{"compound": "amorphous GeSe", "system": "reaction Ge-Ge + HF → Ge-F + H-Ge of one molecule with one Ge-Ge bond, at one 2.53 Å bond picked as typical, with the attacked Ge bonded to 2 Se and 2 Ge, and the leaving Ge to 2 Se and 2 Ge at angles of 95°, 108° and 139° to the bond", "method": "PBE0-D3(BJ) on r²SCAN+rVV10 geometries", "remark": "not checked against measurements; a learned potential made the glass", "encounter complex energy relative to the infinitely separated molecule and glass [eV]": -0.19}
{"compound": "WO3 (amorphous)", "system": "reaction W-O + H2O → W-OH + H-O of one molecule with one W-O bond, at one 1.84 Å bond picked for a low product, with the attacked W bonded to 4 O, and the leaving O to 2 W at an angle of 122° to the bond", "method": "r²SCAN on r²SCAN+rVV10 geometries", "remark": "not checked against measurements; a learned potential made the glass; other bonds change too; its cells are open ones, with large voids; the search is unsure in glasses with a metal", "encounter complex energy relative to the infinitely separated molecule and glass [eV]": -0.49}
{"compound": "P-doped silica glass (PSG, atomic P/Si = 1/8, Si32P4O74 supercell)", "system": "reaction Si-O + CH3OH → Si-OCH3 + H-O of one molecule with one Si-O bond, at one 1.61 Å bond picked as typical, with the attacked Si bonded to 4 O, and the leaving O to 2 Si at an angle of 132° to the bond", "method": "r²SCAN on r²SCAN+rVV10 geometries", "remark": "not checked against measurements; the glass is a bond-switching model", "encounter complex energy relative to the infinitely separated molecule and glass [eV]": -0.26}
{"compound": "SiO2 (amorphous, ordinary density, from bond switching)", "system": "reaction Si-O + H2 → Si-H + H-O of one molecule with one Si-O bond, at one 1.61 Å bond picked as typical, with the attacked Si bonded to 4 O, and the leaving O to 2 Si at an angle of 146° to the bond", "method": "rev-vdW-DF2 on r²SCAN+rVV10 geometries", "remark": "not checked against measurements; the glass is a bond-switching model", "encounter complex energy relative to the infinitely separated molecule and glass [eV]": 0.13}
{"compound": "organosilicate glass (SiCOH) with CH3/Si = 1/3 (Si30C10O55H30 model)", "system": "reaction Si-CH3 + HBr → Si-Br + CH4 of one molecule with one Si-CH3 bond, at one 1.83 Å bond picked as typical, with the attacked Si bonded to 3 O and 1 C, and the leaving C to 3 H and 1 Si at angles of 110°, 110° and 112° to the bond", "method": "r²SCAN on r²SCAN+rVV10 geometries", "remark": "not checked against measurements; the glass is a bond-switching model", "encounter complex energy relative to the infinitely separated molecule and glass [eV]": 0.35}
{"compound": "Si52N56H16 supercell representing Si-rich amorphous SiN:H with 13 at% H", "system": "reaction Si-Si + H2 → Si-H + H-Si of one molecule with one Si-Si bond, at one 2.37 Å bond picked for a low product, with the attacked Si bonded to 3 N and 1 Si, and the leaving Si to 3 N and 1 Si at angles of 98°, 98° and 117° to the bond", "method": "PBE0-D3(BJ) on r²SCAN+rVV10 geometries", "remark": "not checked against measurements; the glass is a bond-switching model", "encounter complex energy relative to the infinitely separated molecule and glass [eV]": -0.12}
{"compound": "As2Se3 (amorphous)", "system": "reaction As-As + HCl → As-Cl + H-As of one molecule with one As-As bond, at one 2.48 Å bond picked as typical, with the attacked As bonded to 2 Se and 1 As, and the leaving As to 2 Se and 1 As at angles of 97° and 102° to the bond", "method": "r²SCAN on r²SCAN+rVV10 geometries", "remark": "not checked against measurements; a learned potential made the glass", "encounter complex energy relative to the infinitely separated molecule and glass [eV]": 0.08}
{"compound": "borophosphosilicate glass (BPSG) with 3 B and 2 P atoms per 14 Si atoms (Si28B6P4O75 cell)", "system": "reaction Si-O + HCl → Si-Cl + H-O of one molecule with one Si-O bond, at one 1.62 Å bond picked for a low transition state, with the attacked Si bonded to 4 O, and the leaving O to 2 Si at an angle of 137° to the bond", "method": "rev-vdW-DF2 on r²SCAN+rVV10 geometries", "remark": "not checked against measurements; the glass is a bond-switching model", "encounter complex energy relative to the infinitely separated molecule and glass [eV]": -0.50}
{"compound": "Zn2SiO4 (amorphous)", "system": "reaction Si-O + H2 → Si-H + H-O of one molecule with one Si-O bond, at one 1.61 Å bond picked as typical, with the attacked Si bonded to 4 O, and the leaving O to 1 Si and 2 Zn at angles of 118° and 148° to the bond", "method": "r²SCAN on r²SCAN+rVV10 geometries", "remark": "not checked against measurements; a learned potential made the glass; the search is unsure in glasses with a metal", "encounter complex energy relative to the infinitely separated molecule and glass [eV]": 0.01}
{"compound": "amorphous SiOCN containing 11 atomic percent hydrogen (modeled as Si40O40N18C10H14)", "system": "reaction Si-N + CH3OH → Si-OCH3 + H-N of one molecule with one Si-N bond, at one 1.72 Å bond picked for a low transition state, with the attacked Si bonded to 1 O and 3 N, and the leaving N to 1 H and 2 Si at angles of 116° and 116° to the bond", "method": "r²SCAN+rVV10", "remark": "not checked against measurements; the glass is a bond-switching model", "encounter complex energy relative to the infinitely separated molecule and glass [eV]": -0.98}